Within r2SCAN+rVV10, Bi3AsTe2 (#15) is found to have a G of 14 GPa and an E-modulus of 38 GPa.